Calculated properties

BiFe2O6Ti (R3, #146), +3% biaxial strain in (0001), no Poisson relaxation / DFT-PBEsol / mean NN distance 2.014 angstrom / shortest Ti nearest-neighbour distance 1.955 angstrom / first-shell Ti bond distance (max.) 2.080 angstrom
rock salt titanium carbide (Fm-3m, #225), (001) biaxial strain, ε = +1.5% / LAK / minimum optical phonon frequency ω_min at the Γ point (imaginary modes negative) 507.3 cm⁻¹
HfO8Zr3 (Amm2, #38), (001) biaxial strain, ε = +0.75% / HSE06@PBE / calculated E_g^dir 6.147 eV
aluminum thiophosphate (I-4, #82) / DFT-r2SCAN / formation enthalpy -0.71 eV per atom
F2K2O5V2 (C2/c, #15) / PBE+U / formation enthalpy -2.60 eV per atom
Cd4HgTe5 (Imm2, #44), +0.5% uniaxial strain parallel to [100] / DFT-r2SCAN / V/N 35.4 Å³/atom
GeO8SiZr2 (I-4, #82) / DFT-PBEsol / V/N 10.1 Å³/atom
Al2CoRu (P4/mmm, #123) / DFT (LDA) (remark: without LO-TO splitting) / highest optical phonon frequency at Γ 394 cm⁻¹
C2NbSi2Sn (P3m1, #156) / rev-vdW-DF2 / average DOS within approximately ±0.2 eV of the Fermi level 0.670 states/eV per atom
NiPdSi4Ti2 (Pm, #6) / DFT-PBEsol / formation enthalpy -0.52 eV per atom
As4B3Sc (Imm2, #44), at a pressure of 3 GPa / r2SCAN+rVV10 / average DOS within approximately ±0.2 eV of the Fermi level 0.480 states/eV per atom
MgO5Zn4 (C2/m, #12) / rigid-ion Morse (force field) / V/N 9.1 Å³/atom
C2Ge4Si3Sn3 (Pmm2, #25), (100) biaxial strain, ε = +2% / DFT-r2SCAN / calculated band-gap energy 0.00 eV
SeTeTi (Pm, #6) / PBE+D3(BJ) / formation enthalpy -0.89 eV per atom
TiCu (P-6m2), at 3 GPa / DFT (LDA) / average DOS within approximately ±0.2 eV of the Fermi level 1.119 states/eV per atom / average Fermi velocity 2.814 10⁵ m/s
As2Co6Mn2P (Pmmn, #59) / DFT-PBE / magnetic moment 0.95 μ_B/atom
L12 InPt3 (Pm-3m, #221) / RPBE / average Fermi velocity 4.033 10⁵ m/s
TaTi5C4Si2 (P-3m1), +6.75% shear strain between [1-100] and [11-20] / PET-OMat-S (machine-learned potential) / ΔE vs. the undeformed cell 20.61 meV per atom / σ_shear 8.016 GPa
Al4P2AsSb (Cm) / DFT-PBE / shortest Sb nearest-neighbour distance 2.601 angstrom / first-shell Sb bond distance (max.) 2.659 angstrom
SrMgS2 (R-3m), +1% uniaxial strain along [11-20] / PET-MAD-S 1.6 (machine-learned potential) / minimum optical phonon frequency ω_min at the Γ point (imaginary modes negative) 132.8 cm⁻¹
Mo2Nb2S5Se3, free-standing 2D crystal / PBEsol+SOC / average DOS within approximately ±0.2 eV of the Fermi level 0.555 states/eV per atom
delta2-molybdenum mononitride, -2.4% biaxial strain in (10-10), no Poisson relaxation / DFT-PBEsol / average DOS within approximately ±0.2 eV of the Fermi level 0.432 states/eV per atom / average Fermi velocity 7.416 10⁵ m/s / ⟨σ_∥⟩ (tension positive) -26.10 GPa
AuIn3Ni2 (Cccm, #66) / SevenNet-l3i5 (machine-learned potential) (remark: without LO-TO splitting) / highest optical phonon frequency at Γ 228 cm⁻¹
Hf3S6Se2Zr (Pm, #6), (001) biaxial strain, ε = +4.5% / r2SCAN+rVV10 / orientationally averaged effective hole mass (harmonic average) 0.647 m₀